Calculated properties

Ti₂V₄Pd₃ (Fmm2, #42)
functional: MACE-MPA-0 (machine-learned potential)
bulk modulus: 141 GPa

Sr₃CaAu₈Al₄ (Imm2, #44)
functional: PET-OMat-S (machine-learned potential)
bulk modulus: 56 GPa

Ti2VFe (P4/mmm)
functional: SevenNet-l3i5 (machine-learned potential)
bulk modulus: 164 GPa

MoPdSe₄ (P2₁/c, #14)
functional: SevenNet-l3i5 (machine-learned potential)
bulk modulus: 99 GPa

ZrTiSiGeTe₂ (Pmm2, #25)
functional: PBEsol
bulk modulus: 77 GPa

Cs₂AgPbBrCl₅ (I4, #79)
functional: r2SCAN
bulk modulus: 30 GPa

Zr₂Ni₃Ir (R3̄m, #166)
functional: PET-OMat-S (machine-learned potential)
bulk modulus: 186 GPa

Ba2SrNb2O8 (R-3m)
functional: SevenNet-l3i5+D3(BJ) (machine-learned potential)
bulk modulus: 73 GPa